DFT results

Compound, System, Functional, Remark, Result
polar Pca2₁ orthorhombic HfO2, "(101) film, biaxial in-plane strain of +3%", r2SCAN meta-GGA, not checked against measurements, "mean strain-clamped static permittivity, electronic plus ionic 27.7; out-of-plane static relative permittivity of the film, strain-clamped 24.2; orientationally averaged ε∞ 4.68; static relative permittivity εr along the long axis a at constant strain 20.1; ε22(0), electronic plus ionic, at fixed strain 30.6; static k value along the polar c axis at fixed strain 32.4"
monoclinic (P21/c) Hf0.5Zr0.5O2 with Lu on 3.12% of the cation sites and Ta on 3.12% of the cation sites, "stress-free, one quasi-random Hf15Zr15LuTaO64 cell", DFT (PBEsol), -, "mean strain-clamped static permittivity, electronic plus ionic 19.6; smallest principal component of the clamped static dielectric tensor 16.0; intermediate principal clamped static permittivity ε^S 20.3; highest principal component of the static clamped-strain permittivity 22.4"
"ZrO2 with the monoclinic P21/c structure, Sr acceptors on 3.12% of the cation sublattice, O-site vacancies (1.56%) providing charge compensation", "+1% biaxial strain relative to the polar phase's (111) plane, lowest-energy orientation for this phase, one Zr31SrO63 SQS cell", DFT (PBEsol), not checked against measurements, "mean strain-clamped static permittivity, electronic plus ionic 22.1; static relative permittivity perpendicular to the film plane, strain held fixed, long axis inclined about 55° and twofold axis about 55° to the normal, the normal within the obtuse monoclinic angle 23.7; orientationally averaged ε∞ 5.44; smallest principal component of the clamped static dielectric tensor 19.5; intermediate principal clamped static permittivity ε^S 22.7; highest principal component of the static clamped-strain permittivity 24.2"
anatase TiO2 with 1 Sn for Ti in 8 formula units, "(001) film at -2% biaxial strain, space group P-42m, the ideal anatase cell's axes a ≤ b, single domain at 0 K and fixed strain", DFT-LDA, the same calculation in r2SCAN+rVV10 missed its lab check; its symmetry isn't settled, mean zero-frequency dielectric permittivity ε(0) 29.7; static k value in the film thickness direction 22.1; static dielectric constant along a 33.5; b-axis static dielectric constant 33.5; static dielectric constant along c 22.1